We ran DFT-r2SCAN on Cu2MgSbS4 (space group I-42m) and found that its Cu 3d contribution to N(EF) in states per eV per Cu atom is 0.30, its Sb 5s contribution to N(EF) in states per eV per Sb atom is 0.52, its Sb 5p contribution to N(EF) in states per eV per Sb atom is 0.037 and its S 3p contribution to N(EF) in states per eV per S atom is 0.52.
We ran DFT-r2SCAN on Y6AsS5 (space group C2/m) and found that its Y 4d contribution to N(EF) in states per eV per Y atom is 0.70, its As 4s contribution to N(EF) in states per eV per As atom is 0.005, its As 4p contribution to N(EF) in states per eV per As atom is 0.11 and its S 3p contribution to N(EF) in states per eV per S atom is 0.071.
When HfTiCu4Al2 (space group P4/mmm) is calculated with DFT-r2SCAN, the Hf 5d contribution to N(EF) in states per eV per Hf atom is 0.58, the Ti 3d contribution to N(EF) in states per eV per Ti atom is 1.04, the Cu 3d contribution to N(EF) in states per eV per Cu atom is 0.084 and the Al 3p contribution to N(EF) in states per eV per Al atom is 0.18.
When BaY3Ru (space group P63/mmc) is calculated with DFT-r2SCAN, the Ba 5d contribution to N(EF) in states per eV per Ba atom is 0.91, the Y 4d contribution to N(EF) in states per eV per Y atom is 0.73 and the Ru 4d contribution to N(EF) in states per eV per Ru atom is 0.24.
We ran DFT-r2SCAN on HfNbMo4 (space group F-43m) and found that its Hf 5d contribution to N(EF) in states per eV per Hf atom is 0.39, its Nb 4d contribution to N(EF) in states per eV per Nb atom is 0.50 and its Mo 4d contribution to N(EF) in states per eV per Mo atom is 0.52.
We ran DFT-r2SCAN on Y5Ag (space group C2/m) and found that its Y 4d contribution to N(EF) in states per eV per Y atom is 0.94 and its Ag 4d contribution to N(EF) in states per eV per Ag atom is 0.086.
When BiP5 (space group P21/m) is calculated with DFT-r2SCAN, the Bi 6s contribution to N(EF) in states per eV per Bi atom is 0.004, the Bi 6p contribution to N(EF) in states per eV per Bi atom is 0.052 and the P 3p contribution to N(EF) in states per eV per P atom is 0.020.
When Sc4PdGa (space group Cm) is calculated with DFT-r2SCAN, the Sc 3d contribution to N(EF) in states per eV per Sc atom is 0.76, the Pd 4d contribution to N(EF) in states per eV per Pd atom is 0.11, the Ga 4s contribution to N(EF) in states per eV per Ga atom is 0.016 and the Ga 4p contribution to N(EF) in states per eV per Ga atom is 0.40.
We ran r²SCAN+rVV10 on TiSb3S8 (space group R-3m) and found that its Ti 3d contribution to N(EF) in states per eV per Ti atom is 0.73, its Sb 5s contribution to N(EF) in states per eV per Sb atom is 0.20, its Sb 5p contribution to N(EF) in states per eV per Sb atom is 0.027 and its S 3p contribution to N(EF) in states per eV per S atom is 0.19.
When La2AuZn4Ge3 (space group P-4m2) is calculated with DFT-r2SCAN, the La 5d contribution to N(EF) in states per eV per La atom is 0.36, the La 4f contribution to N(EF) in states per eV per La atom is 0.062, the Au 5d contribution to N(EF) in states per eV per Au atom is 0.059, the Zn 3d contribution to N(EF) in states per eV per Zn atom is 0.006, the Ge 4s contribution to N(EF) in states per eV per Ge atom is 0.019 and the Ge 4p contribution to N(EF) in states per eV per Ge atom is 0.15.
When TmMnGe (space group P-62m) is calculated with DFT-r2SCAN, the Tm 5d contribution to N(EF) in states per eV per Tm atom is 0.85, the Mn 3d contribution to N(EF) in states per eV per Mn atom is 0.89, the Ge 4s contribution to N(EF) in states per eV per Ge atom is 0.013 and the Ge 4p contribution to N(EF) in states per eV per Ge atom is 0.14.
When Sc2Ni2Zn (space group C2/c) is calculated with DFT-r2SCAN, the Sc 3d contribution to N(EF) in states per eV per Sc atom is 0.81, the Ni 3d contribution to N(EF) in states per eV per Ni atom is 0.36 and the Zn 3d contribution to N(EF) in states per eV per Zn atom is 0.012.
When FrCuAmS3 (space group Cmcm) is calculated with r²SCAN+rVV10, the Cu 3d contribution to N(EF) in states per eV per Cu atom is 0.31, the Am 6d contribution to N(EF) in states per eV per Am atom is 0.077, the Am 5f contribution to N(EF) in states per eV per Am atom is 1.13 and the S 3p contribution to N(EF) in states per eV per S atom is 0.29.
We ran DFT-r2SCAN on Y5RuIr2 (space group Pbam) and found that its Y 4d contribution to N(EF) in states per eV per Y atom is 0.60, its Ru 4d contribution to N(EF) in states per eV per Ru atom is 0.17 and its Ir 5d contribution to N(EF) in states per eV per Ir atom is 0.23.
When Pt3Au2In8 (space group Cmmm) is calculated with DFT-r2SCAN, the Pt 5d contribution to N(EF) in states per eV per Pt atom is 0.25, the Au 5d contribution to N(EF) in states per eV per Au atom is 0.078, the In 5s contribution to N(EF) in states per eV per In atom is 0.10 and the In 5p contribution to N(EF) in states per eV per In atom is 0.27.
When ordered Hf0.5Ti0.5N (space group P4/mmm) is calculated with DFT-r2SCAN, the Hf 5d contribution to N(EF) in states per eV per Hf atom is 0.33, the Ti 3d contribution to N(EF) in states per eV per Ti atom is 1.01 and the N 2p contribution to N(EF) in states per eV per N atom is 0.11.